Simulation summary

crystal & system & functional & remark & initial-state O 1s binding-energy shift (relative to its element's mean in the defect-free film) [eV] & initial-state O 1s binding-energy shift (relative to the same atom without the defect) [eV] \\
\hline
amorphous indium gallium zinc oxide with an atomic ratio of In:Ga:Zn = 5:1:3 & O atom (bonded to 1 In, 1 Ga and 1 Zn; 3.99 Å from the defect) at interstitial H (charge +1; as a hydroxyl; nearest metals Zn at 2.3 Å, Zn at 2.4 Å, Zn at 2.6 Å, In at 2.8 Å and Zn at 3.0 Å) & r²SCAN & not checked against measurements; a learned potential made the glass; without the cell's charged background, about 0.2 eV higher per unit of positive charge; with the core hole its sign may differ & -0.02 & 0.26 \\
a-GaZnO (Ga:Zn = 1:1) & O atom (bonded to 2 Ga and 2 Zn; to 2 Ga and 1 Zn without the defect; 2.58 Å from the defect) at interstitial H (charge -1; as H on metal; nearest metals Zn at 1.6 Å, Zn at 2.2 Å, Zn at 2.4 Å, Zn at 2.8 Å and Ga at 2.8 Å) & r²SCAN & not checked against measurements; a learned potential made the glass; usually not the lowest form at this charge; includes a lasting rearrangement of the glass; without the cell's charged background, about 0.2 eV higher per unit of positive charge; with the core hole its sign may differ & -0.19 & -0.28 \\
amorphous indium gallium zinc oxide with an atomic ratio of In:Ga:Zn = 2:1:2 & O atom (bonded to 3 In and 1 Zn; 3.79 Å from the defect) at an O vacancy holding one H (charge +1; as H on metal; the missing O was bonded to 2 Ga and 1 Zn; nearest metals Ga at 1.7 Å, Zn at 2.1 Å, Ga at 2.8 Å, Zn at 2.9 Å and In at 3.4 Å) & r²SCAN & not checked against measurements; a learned potential made the glass; includes a lasting rearrangement of the glass; without the cell's charged background, about 0.2 eV higher per unit of positive charge; with the core hole its sign may differ & -0.05 & 0.16 \\
a-GaZnO (Ga:Zn = 2:1) & O atom (bonded to 2 Ga and 1 Zn; 2.69 Å from the defect) at an O vacancy (charge 0; the missing O was bonded to 3 Ga; nearest metals Ga at 1.3 Å, Ga at 1.8 Å, Ga at 2.9 Å, Zn at 3.4 Å and Ga at 3.5 Å) & r²SCAN & not checked against measurements; a learned potential made the glass; includes a lasting rearrangement of the glass; with the core hole its sign may differ & -0.58 & -0.29 \\
a-InZnO (In:Zn = 2:1) & O atom (bonded to 4 In; to 3 In without the defect; 3.67 Å from the defect) at an O vacancy holding one H (charge -1; as H on metal; the missing O was bonded to 2 In and 2 Zn; nearest metals Zn at 2.1 Å, Zn at 2.2 Å, In at 2.5 Å, In at 2.5 Å and In at 3.2 Å) & r²SCAN & not checked against measurements; a learned potential made the glass; the structure isn't a minimum in HSE06; it may ionize in a larger cell; metals trap two of the electrons, and in HSE06 such forms are almost never as stable as charge +1; includes a lasting rearrangement of the glass; without the cell's charged background, about 0.2 eV higher per unit of positive charge; with the core hole its sign may differ & 0.12 & -0.09 \\
amorphous indium gallium zinc oxide with an atomic ratio of In:Ga:Zn = 3:2:1 & O atom (bonded to 2 Ga and 1 Zn; 3.69 Å from the defect) at interstitial H (charge +1; as a hydroxyl; nearest metals Ga at 2.5 Å, In at 2.7 Å, Zn at 2.8 Å, Ga at 3.1 Å and In at 3.1 Å) & r²SCAN & not checked against measurements; a learned potential made the glass; includes a lasting rearrangement of the glass; without the cell's charged background, about 0.2 eV higher per unit of positive charge; with the core hole its sign may differ & 0.54 & 0.08 \\
a-InGaO (In:Ga = 1:2) & O atom (bonded to 3 Ga; 3.93 Å from the defect) at an O vacancy (charge 0; the missing O was bonded to 1 In and 2 Ga; nearest metals Ga at 1.5 Å, In at 1.9 Å, Ga at 2.4 Å, In at 3.2 Å and Ga at 3.6 Å) & r²SCAN & not checked against measurements; a learned potential made the glass; with the core hole its sign may differ & 0.19 & -0.01 \\
amorphous indium gallium zinc oxide with an atomic ratio of In:Ga:Zn = 5:1:6 & O atom (bonded to 2 In and 2 Zn; 3.29 Å from the defect) at an O vacancy with one H 3.3 Å away (charge -1; as H on metal; the missing O was bonded to 2 In and 2 Zn; the metals nearest to the vacant site are In at 1.6 Å, Zn at 1.8 Å, Zn at 2.0 Å, Zn at 2.3 Å and Zn at 3.6 Å) & r²SCAN & not checked against measurements; a learned potential made the glass; it may ionize in a larger cell; metals trap two of the electrons, and in HSE06 such forms are almost never as stable as charge +1; without the cell's charged background, about 0.2 eV higher per unit of positive charge; with the core hole its sign may differ & -0.31 & 0.05 \\